DFT results

According to GGA-PBEsol, LaCoSiP in P4/nmm has a frequency of the lowest Γ-point optical mode (negative values denote imaginary frequencies) of 67.42 cm-1.